Simulation summary

Task: estimate the DD-PBE0 on HSE06 geometries result for an interstitial nickel atom (Ni_i) in monoclinic hafnium(IV) oxide (No. 14) (charge +3, spin 1/2, about C1 symmetry, nucleus: Hf with 7 O at 2.02 to 2.23 Å and 1 Ni at 2.56 Å, 2.56 Å from the atom with the most spin) (remark: hardly checked against measurements for such a metal; the isotropic part lacks core polarization).
Answer: Hf-177 isotropic HFCC -3.11 MHz and ¹⁷⁷Hf dipolar HFC A_dip (A∥ = A_iso + 2A_dip) -0.39 MHz